First-principles data

At the HSE06 hybrid DFT level, a neutral carbon interstitial in cubic PuH2 (plutonium dihydride) [Fm-3m] (24-atom cell, H-rich) (remark: not the ground state; doubtful: it includes the strain energy of another functional's geometry) shows a formation energy E_f of 1.67 eV.
At the r2SCAN meta-GGA level, GaAlBAs3 [Cm] shows an atomic volume of 19.5 Å³/atom.
According to DFT-LDA, neutral platinum on the titanium site (15-fold site) in hexagonal Ti5Pt3 [P63/mcm] (32-atom cell) has a DOS near E_F (about ±0.4 eV) of 1.163 states/eV per atom.
At the DFT (PBEsol) level, trigonal Al2SiGeO6 [P31m] shows a formation energy per atom of -2.60 eV atom⁻¹.
According to r2SCAN meta-GGA, an arsenic substitutional on phosphorus (next to 4 N) in orthorhombic P4N6O [Pnnm] (1 in 16) (remark: doubtful) has a ΔE_sub of 3.21 eV.
According to DFT-LDA, Y3Ru2Ni [P4/mmm] (remark: doubtful: it includes the strain energy of another functional's geometry) has a formation energy per atom of -0.31 eV atom⁻¹.
At the HSE06 hybrid DFT level, a tantalum substitutional on niobium in palmierite-type Ba3Nb2O8 (1 in 4) (remark: doubtful: it includes the strain energy of another functional's geometry) shows a ΔE_sub of -0.24 eV.
According to PET-OMat-S (machine-learned potential), neutral magnesium on the palladium site (site 5 of 5) in tetragonal Mg3Pd12Al [P4/mmm] (32-atom cell, from the pure elements) has a formation energy E_f of -0.99 eV.